Simulation summary

* Au on Si's site near the interface of SiO2 on Si0.75Ge0.25(001) strained to Si, 3.6 Å from interface 1 on the Si0.75Ge0.25 side: HISS (remark: one site in one model) E(0/-1) − E_V, with E_V of Si0.75Ge0.25 0.41 eV
* interstitial germanium close to the interface of a HfO2/SiO2 bilayer on (001)-oriented Si0.75Ge0.25 biaxially strained to the Si lattice constant, 1.4 Å into the amorphous SiO2 from interface 4, the lower (001) face of Si0.75Ge0.25 against SiO2, bonded to 3 O at charge +2, bonded to 1 H + 1 O + 2 Si at charge 0: r2SCAN (remark: one site in one model; one charge is only metastable; the defect moves or rebonds away from this site; not converged with the cell's size; the same calculation in HSE06 missed its lab check) E(+2/0) − E_V, with E_V of Si0.75Ge0.25 -1.19 eV